Simulation summary

BaNiZnF6 [P312] by LDA+U -> mean electron effective mass 0.51 electron masses
Zr2N2O [I4/mmm] by GGA-PBEsol (remark: doubtful) -> mean electron effective mass 0.32 electron masses
K4H2SeSI2 [Pm] by TM -> mean electron effective mass 0.36 electron masses
YGaAl2N4 [Cm] by r²SCAN -> mean electron effective mass 0.26 electron masses
K2ScBiTe4 [P2/m] by mBEEF -> mean electron effective mass 0.27 electron masses
LiSrAs [P6_3/mmc] by EV93 -> mean electron effective mass 0.44 electron masses
Ba2CdC3N6 [C2/m] by r²SCAN -> mean electron effective mass 0.68 electron masses
CdAlPS [R3m] by r²SCAN -> mean electron effective mass 0.20 electron masses
Ra2MgSeO6 [Fm-3m] by r²SCAN -> mean electron effective mass 0.28 electron masses
MgZn3STe2Se [Pmm2] by GLLB-SC -> mean electron effective mass 0.17 electron masses
Ba2LuVO6 [Fm-3m] by GGA-PBEsol -> mean electron effective mass 0.82 electron masses
LiIrTe2 [P6_3/mmc] by HSE -> mean electron effective mass 0.45 electron masses